[r2SCAN with HSE06 band edges] Mg2SeS (R-3m), N on S's site (remark: further charges may be stable): unpaired electrons (charge 0) = 1, unpaired electrons (charge -1) = 0.00
[r2SCAN] V₆PtGa intermetallic (No. 200): magnetic moment = 0.00 μB/atom
[r2SCAN] Bi2(SO4)3 (C2/c), (20-1) surface, ending in O over O and 2 O, from the bulk band edges: electron affinity = 3.47 eV
[r2SCAN with HSE06 band edges] layered hexagonal MgMoN₂, Mo self-interstitial: zero phonon line (hole capture at charge 0) = 0.65 eV, relaxation energy (hole capture at charge 0) = 0.17 eV, mean phonon energy (hole capture at charge 0) = 41 meV, lower bound on the Huang Rhys factor (hole capture at charge 0) = 4.1, classical barrier to nonradiative capture (hole capture at charge 0) = 0.34 eV, emission peak if radiative (hole capture at charge 0) = 0.48 eV
[r2SCAN] Ti3W (Fm-3m), dilute Zr solute (remark: it replaces W): heat of solution at saturation = 0.43 eV, change of volume = 10.0 Å³ per solute atom
[r2SCAN] c-In₂O₃, Si atom occupying an In lattice site paired with a Hf atom occupying an In lattice site: binding energy (positive if they attract) (Hf_In(+1) + Si_In(+1) → Hf_In–Si_In(+2)) = -0.15 eV
[r2SCAN] Ca₃Al₂As₄ (calcium aluminum arsenide) (No. 15): nearest neighbours (Al–As) = 2.44 Å, nearest neighbours (Ca–As) = 2.90 Å
[r2SCAN with HSE06 band edges] Ag₂AlBSe₄ (No. 82), Mg atom occupying an Al lattice site: unpaired electrons (charge 0) = 1, unpaired electrons (charge -1) = 0.00
[r2SCAN] NaNd₃GeS₇(112̄0) surface (No. 173), outermost layer half a layer of Na₂Ge₂S₂, subsurface 2 S, from the bulk band edges (remark: 4f levels left out): electron affinity = 3.04 eV
[r2SCAN+rVV10] La3TiBi5 (P63/mcm), dilute Mg solute (remark: it replaces Ti; with a chemical potential of -0.76 eV for the replaced atom): heat of solution from its element = -0.29 eV
[r2SCAN] Sr2YTaO6 (P21/c), (10-1) surface, ending in O over O and O: outer atoms move out from slab middle (O) = -0.36 Å
[r2SCAN] Ba3CaIr2O9 (C2/c), (001) surface, ending in BaO3 over Ir and, on the other side, ending in Ca over BaO3: mean surface energy = 1.10 J/m², mean tensile surface stress averaged over directions = 0.2 N/m
[r2SCAN] Sc₃IrZn₂ intermetallic (No. 65), (110) surface plane, outermost layer half a layer of Sc, subsurface Zn, Sc and Ir: outer atoms move out from slab middle (Sc) = -0.37 Å
[r2SCAN with HSE06 band edges] α-Si3N4 (P31c), Cr on Si's site, site 6c at 0.08 0.51 0: zero phonon line (hole capture at charge -1) = 3.37 eV, relaxation energy (hole capture at charge -1) = 0.82 eV, mean phonon energy (hole capture at charge -1) = 95 meV, lower bound on the Huang Rhys factor (hole capture at charge -1) = 8.6, classical barrier to nonradiative capture (hole capture at charge -1) = 1.99 eV, emission peak if radiative (hole capture at charge -1) = 2.55 eV
[r2SCAN] C15 ZrMo₂(111) surface, outermost layer half a layer of Mo, subsurface Zr: tensile surface stress averaged over directions = 1.9 N/m
[r2SCAN] Ta₅Si (tantalum silicide) (No. 65), (110) surface plane, outermost layer half a layer of Si, subsurface Ta: tensile surface stress averaged over directions = 4.4 N/m
[HSE06] minrecordite (CaZn(CO₃)₂), Ca vacancy defect: transition level above valence band (0/-1) = 1.01 eV, transition level below conduction band (0/-1) = 5.17 eV, transition level above valence band (-1/-2) = 1.11 eV, transition level below conduction band (-1/-2) = 5.07 eV
[r2SCAN+rVV10 with HSE06 band edges] zinc-blende InP (F-43m), Ni on In's site: emission width at 300 K (electron capture at charge 0) = 0.25 eV
[r2SCAN+rVV10] Ag₃TaTe₂Se₂(001) surface (No. 35), outermost layer half a layer of Ag, subsurface 2 Se, from the bulk band edges: electron affinity = 2.81 eV
[r2SCAN+rVV10 with HSE06 band edges] ordered Ga₀.₂₅Al₀.₇₅Sb (No. 215), C atom occupying a Sb lattice site, defect formation energy minimized over growth conditions: formation energy with Fermi level in mid gap = 1.80 eV
[r2SCAN] Ga₀.₉₆₉B₀.₀₃₁N (No. 216), random solid solution: mean nearest neighbour distances (Ga–N) = 1.95 Å, mean nearest neighbour distances (B–N) = 1.66 Å
[r2SCAN] Y₂RuZn intermetallic (No. 123), (100) surface plane, outermost layer RuZn, subsurface 2 Y: work function = 3.99 eV
[HSE06] RbNdTa2O7 (P4/mmm), (102) surface, ending in half a plane of O over O and O, from the bulk band edges (remark: 4f levels left out): electron affinity = 3.58 eV
[r2SCAN+rVV10] CuHg₂GaTe₄ (copper mercury gallium telluride) (No. 121), one copper and one mercury atom with their lattice sites swapped, charge: 0: energy to exchange two nearby atoms = 0.04 eV